- Li5NCl2 (space group No. 166): r²SCAN energy separation ΔE to the next valence band 0.00 eV
- potassium vanadium sulfide (K4V2S7) (space group No. 12): r2SCAN+rVV10 energy separation ΔE to the next valence band 0.26 eV
- rubidium silver bismuth arsenide (Rb4Ag2BiAs) (space group No. 38): r2SCAN+rVV10 energy separation ΔE to the next valence band 0.09 eV
- AcZnSbO5 (space group C2/c): r²SCAN energy separation ΔE to the next valence band 0.03 eV
- thallium calcium neodymium chloride (TlCaNdCl6) (space group No. 163): r2SCAN+rVV10 energy separation ΔE to the next valence band 0.31 eV
- barium yttrium zinc oxide (Ba2Y2Zn8O13) (space group No. 8): r²SCAN energy separation ΔE to the next valence band 0.08 eV
- C8H18Cl4N2O4Pt (space group No. 14): r2SCAN+rVV10 energy separation ΔE to the next valence band 0.00 eV
- (C6H8N2)(C6I2F4) (space group No. 2): r2SCAN+rVV10 energy separation ΔE to the next valence band 0.17 eV
- K2Na2SeS (space group P4mm): r2SCAN+rVV10 energy separation ΔE to the next valence band 0.00 eV
- barium calcium fluoride (BaCaF4) (space group No. 123): r²SCAN energy separation ΔE to the next valence band 0.04 eV
- Cs2Hg2I4Br2·H2O (space group Pc): r2SCAN+rVV10 energy separation ΔE to the next valence band 0.01 eV
- lithium palladium gallium oxide (LiPdGaO4) (space group No. 74): r²SCAN energy separation ΔE to the next valence band 0.06 eV